a (0001)-oriented NaNiVO₄ surface [R3̄, no. 148] was studied in r2SCAN+U, where its surface energy equals 0.34 J m-2.
Within r2SCAN, the (11-23) surface of ScTi2B6 [R-3m] is found to have a surface energy of 3.02 J m-2.
Within r2SCAN, a (001)-oriented Hf₂Ta₄Rh₅Ir₂Sb₇ surface [C2, no. 5] is found to have a surface energy of 1.66 J m-2.
a (101̄0)-oriented wurtzite BeTe surface was studied in r2SCAN+rVV10, where its surface energy equals 0.54 J m-2.
a (011̄)-oriented Si₃O₃(PO₄)₂ surface [P1, no. 1] was studied in r2SCAN+rVV10 (remark: may be polar), where its surface energy equals 1.47 J m-2.
a (101̄)-oriented Li₂HoYTe₄ surface [P2/m, no. 10] was studied in r2SCAN+rVV10, where its surface energy equals 0.58 J m-2.
Within r2SCAN+U+rVV10, a (401̄)-oriented CuVMoO₆ surface [C2/m, no. 12] is found to have a surface energy of 0.57 J m-2.
Within r2SCAN, the (11-1) surface of SrLaO2(O2) [Cm] is found to have a surface energy of 0.59 J m-2.